- GaAlN₂ in Pmc2₁: PBE (remark: doubtful: it includes the strain energy of another functional's geometry) formation energy -0.93 eV per atom
- Pd₃Ni in C2/c: LDA density of states within about 0.2 eV of the Fermi level 1.765 states/eV per atom, spin polarisation near the Fermi level -51.66 %, largest spin moment on one atom 0.867 μB
- W₃MoSSe₇ in P3m1, bismuth-for-tungsten substitution (Bi_W) (site 1 of 3), 11.1% Bi substitution: rev-vdW-DF2 lattice constant a 3.358 Å, lattice constant c 25.76 Å, mean distance from the doped site to its 6 nearest neighbours 2.784 Å, change in volume per atom 3.594 %
- Al₂InGa₃Sb₆ in Cm: r2SCAN lattice constant a 7.612 Å, lattice constant b 13.19 Å, lattice constant c 7.621 Å